When CaMg6MnO8 [P4/mmm, #123] is calculated with r²SCAN+U, the ∂Eg/∂p is 26.6 meV/GPa, the calculated band-gap deformation potential dE_g/d ln V is -4.08 eV, the d ln M/d ln V is 0.09 and the B is 153 GPa.
We ran r²SCAN+rVV10 on C11H14N2OS [P-1, #2] and found that its ∂Eg/∂p is -51.4 meV/GPa, its calculated band-gap deformation potential dE_g/d ln V is 0.56 eV, its calculated volume deformation potential of the minimum direct band gap is 0.43 eV and its B is 10.9 GPa.
We ran r²SCAN+U on CaFe2Ti2(PO4)6 [R3, #146] and found that its ∂Eg/∂p is 87.6 meV/GPa, its calculated band-gap deformation potential dE_g/d ln V is -4.90 eV, its calculated volume deformation potential of the minimum direct band gap is -4.98 eV, its d ln M/d ln V is 0.86 and its B is 55.9 GPa.
We ran DFT-r2SCAN on K2Pd3S4 [Fddd, #70] and found that its ∂Eg/∂p is -14.7 meV/GPa, its calculated band-gap deformation potential dE_g/d ln V is 0.37 eV, its calculated volume deformation potential of the minimum direct band gap is 0.52 eV and its B is 25.2 GPa.
When BaTiTeO6 [P312, #149] is calculated with DFT-r2SCAN, the ∂Eg/∂p is 8.2 meV/GPa, the calculated band-gap deformation potential dE_g/d ln V is -0.74 eV, the calculated volume deformation potential of the minimum direct band gap is -0.74 eV and the B is 89.6 GPa.
We ran DFT-r2SCAN on Ca2GaAlO5 [Ima2, #46] and found that its ∂Eg/∂p is 20.4 meV/GPa, its calculated band-gap deformation potential dE_g/d ln V is -3.03 eV, its calculated volume deformation potential of the minimum direct band gap is -3.03 eV and its B is 149 GPa.
When Ba6Te5Se [C2/m] is calculated with r²SCAN+rVV10, the ∂Eg/∂p is -58.7 meV/GPa, the calculated band-gap deformation potential dE_g/d ln V is 1.96 eV, the calculated volume deformation potential of the minimum direct band gap is 1.80 eV and the B is 33.4 GPa.
When BaSbS2F [P-1, #2] is calculated with r²SCAN+rVV10, the ∂Eg/∂p is -122 meV/GPa, the calculated band-gap deformation potential dE_g/d ln V is 3.43 eV, the calculated volume deformation potential of the minimum direct band gap is 2.64 eV and the B is 28.1 GPa.